compound	symmetry	system	theory	remark	result
Mg2In3TiS8	R-3m	-	r2SCAN	without LO-TO splitting	highest Γ-point phonon frequency 357 1/cm
MgFeF5	P2_1/c	-	r²SCAN+U	-	root-mean-square displacement of magnesium atoms along a at 298 K 0.084 Å; RMS atomic displacement (Mg, b axis, 298 K) 0.084 Å; 298 K rms displacement ⟨u_c²⟩^(1/2) of magnesium atoms 0.106 Å; root-mean-square displacement of iron atoms along a at 298 K 0.075 Å; RMS atomic displacement (Fe, b axis, 298 K) 0.072 Å; 298 K rms displacement ⟨u_c²⟩^(1/2) of iron atoms 0.076 Å
Mn3Ir	P63/mmc	-	r2SCAN	-	avg. on-site spring constant k of Mn 126 N/m; avg. on-site spring constant k of Ir 160 N/m
MgSi(BO3)2	R-3	-	r2SCAN	without LO-TO splitting	highest Γ-point phonon frequency 1266 1/cm
SrAgP	P63/mmc	-	r²SCAN + SOC	The undoped crystal's own electrons and holes change the coefficient by 10 μV/K or more up to 10¹⁸ per cm³ at 600 K and up to 10¹⁹ at 900 K, and the second set's often at heavier doping and lower temperature too. Those values hang on the gap, and on giving electrons and holes the same relaxation time. r2SCAN usually makes a gap too narrow. HSE06 gives these bands a gap of 0.89 eV	ratio of a-axis electrical conductivity to relaxation time at room temperature without doping 3.4e-05 ×10¹⁸ per Ω m s; ratio of a-axis electrical conductivity to relaxation time at 600 K without doping 0.045 ×10¹⁸ per Ω m s; ratio of a-axis electrical conductivity to relaxation time at 900 K without doping 0.62 ×10¹⁸ per Ω m s; relaxation-time-normalized electrical conductivity of the undoped crystal parallel to the c axis at room temperature 6.2e-06 ×10¹⁸ per Ω m s; relaxation-time-normalized electrical conductivity of the undoped crystal parallel to the c axis at 600 K 0.0078 ×10¹⁸ per Ω m s; relaxation-time-normalized electrical conductivity of the undoped crystal parallel to the c axis at 900 K 0.11 ×10¹⁸ per Ω m s
BiSnSbO6	P-31c	-	r2SCAN	without LO-TO splitting	highest Γ-point phonon frequency 664 1/cm
Na6ZnS4	P6_3mc	-	r2SCAN	-	vibrational Helmholtz free energy at 50 K 32 meV atom⁻¹; vibrational Helmholtz free energy at 100 K 28 meV atom⁻¹; vibrational Helmholtz free energy at 200 K 10 meV atom⁻¹; vibrational Helmholtz free energy at 298 K -18 meV atom⁻¹; vibrational Helmholtz free energy at 600 K -149 meV atom⁻¹; vibrational Helmholtz free energy at 1000 K -382 meV atom⁻¹
Ba3Mg2Cu2Sb4	P-3m1	-	r²SCAN+rVV10	-	298 K rms displacement ⟨u_c²⟩^(1/2) of antimony atoms 0.101 Å; u_rms of Sb perpendicular to c at 298 K 0.091 Å
BaRh2B2	I4/mmm	-	r²SCAN + SOC	The undoped crystal's own electrons and holes change the coefficient by 10 μV/K or more up to 10²¹ per cm³ at 300 K, up to 10²¹ at 600 K and up to 10²¹ at 900 K, and the second set's often at heavier doping and lower temperature too. Those values hang on the overlap, and on giving electrons and holes the same relaxation time. r2SCAN can close a real gap	intrinsic carrier density at room temperature 1e+21 per cm³; intrinsic carrier density at 600 K 1.1e+21 per cm³; intrinsic carrier density at 900 K 1.3e+21 per cm³
SrRuIrO6	P312	-	r²SCAN and HSE06	-	maximum polar LO phonon wavenumber 687 1/cm
K4V2O7	C2/m	-	r2SCAN	has imaginary modes; without LO-TO splitting	highest Γ-point phonon frequency 916 1/cm
Sr3MgGe2	Ibam	at 600 K	r2SCAN	-	median mean free path Λ of thermal energy carriers 8.7 nm; median group velocity of heat-carrying phonons 2.0 km s⁻¹; median relaxation time of heat-carrying phonons 3.8 ps
Bi7Ta3O18	P1	-	r2SCAN	-	position of the strongest Raman peak 97 1/cm; percent area of the most intense Raman band 3; scattering efficiency of the strongest Raman line 120 ×10⁻⁹ per cm per sr; total Raman scattering efficiency 3300 ×10⁻⁹ per cm per sr; average electronic dielectric constant 5.67
EuBi2O4Br	P4/mmm	-	r²SCAN and HSE06	-	strongest infrared line wavenumber 282 1/cm; infrared intensity I_IR of the strongest IR-active phonon 4351 km/mol; ΣI_IR 6656 km/mol; maximum polar LO phonon wavenumber 524 1/cm
Ag5BiSe4	Immm	-	HSE06 + SOC	-	intrinsic electrical conductivity divided by the relaxation time at room temperature 0.0022 ×10¹⁸ per Ω m s; intrinsic electrical conductivity divided by the relaxation time at 600 K 0.29 ×10¹⁸ per Ω m s; intrinsic electrical conductivity divided by the relaxation time at 900 K 1.8 ×10¹⁸ per Ω m s
CrBe12	I4/mmm	-	r2SCAN	-	avg. on-site spring constant k of Cr 157 N/m; avg. on-site spring constant k of Be 159 N/m
YScO2Te	P21/m	at 300 K	r2SCAN	-	κ_L along a 4.4 W/(m·K); κ_L,b 8.7 W/(m·K); κ_L along c 6.2 W/(m·K)
Sr4Zr4O11	P1	-	r2SCAN	signs depend on the cell's orientation	piezoelectric strain constant d11 0.4 pC/N; piezoelectric strain constant d12 1.0 pC/N; piezoelectric strain constant d13 -0.5 pC/N; piezoelectric strain constant d14 0.4 pC/N; piezoelectric strain constant d15 -3.7 pC/N; piezoelectric strain constant d16 3.8 pC/N
LuYO3	C2	-	r2SCAN	-	electronic dielectric constant 3.81; ε_ionic 8.99; index of refraction 1.95; Δn 0.002; reflectivity below the band gap 0.104; electronic polarizability α_e 8.31 Å³ per formula unit
La3AuGeS7	P63	-	r2SCAN	-	Fröhlich coupling constant α for electrons 1.70; polaronic binding energy of a conduction electron 53 meV; polaron effective mass m*_p (electron) 1.4 m_e; averaged LO-phonon energy E_LO 31 meV
Sr5Al9	R-3m	-	r2SCAN	-	maximum phonon wavenumber 329 1/cm; mean vibrational frequency 170 1/cm; Debye temperature θ_D from the average phonon frequency 327 K; largest phonon band gap 37 1/cm; zero-point vibrational energy (ZPVE) 31.7 meV atom⁻¹; specific isochoric heat capacity c_v at T = 298 K 0.481 J g⁻¹ K⁻¹
MgPdF6	R-3	-	r2SCAN	-	Fröhlich coupling constant α for electrons 6.17; hole Fröhlich parameter α_h 4.88; polaron binding energy E_p (holes) 331 meV; averaged LO-phonon energy E_LO 63 meV
K2CdPb	Cmcm	-	r2SCAN	-	maximum polar LO phonon wavenumber 166 1/cm
δ-BiB3O6	-	-	r2SCAN	signs depend on the cell's orientation	piezoelectric strain constant d15 -3.5 pC/N; piezoelectric strain constant d24 -4.8 pC/N; piezoelectric strain constant d31 -4.0 pC/N; piezoelectric strain constant d32 -2.0 pC/N; piezoelectric strain constant d33 -1.9 pC/N